Na₅O₄₄W₁₄ (P1̄, no. 2) | r2SCAN+U | E_form: -2.22 eV atom⁻¹
Pt₅S₄ (P2₁/c, no. 14) | r2SCAN meta-GGA | E_form: -0.41 eV atom⁻¹
Cs2HgTiS4 (Fddd) | r2SCAN+rVV10 | E_form: -1.29 eV atom⁻¹
CsNpS₅Sc (Cmcm, no. 63) | r2SCAN+rVV10 | E_form: -1.77 eV atom⁻¹
AgCs₃K₂Sb₂ (R3̄m, no. 166) | r2SCAN+rVV10 | E_form: -0.56 eV atom⁻¹
C₁₃H₁₉NO₆ (P2₁, no. 4) | r2SCAN+rVV10 | E_form: -0.36 eV atom⁻¹
Mg4PtAu (P4/mmm) | r2SCAN meta-GGA | E_form: -0.55 eV atom⁻¹
Al₃LaMn₂ (P6/mmm, no. 191) | r2SCAN meta-GGA | E_form: -0.41 eV atom⁻¹
Hf₃Nb₃Sn₂ (R32, no. 155) | r2SCAN meta-GGA | E_form: -0.21 eV atom⁻¹
CSTi₃ (Cmcm, no. 63) | r2SCAN meta-GGA | E_form: -1.17 eV atom⁻¹
La3CoZn2 (Pnma) | r2SCAN meta-GGA | E_form: -0.17 eV atom⁻¹
Br₂I₄Rb₂Re (C2/m, no. 12) | r2SCAN+rVV10 | E_form: -0.96 eV atom⁻¹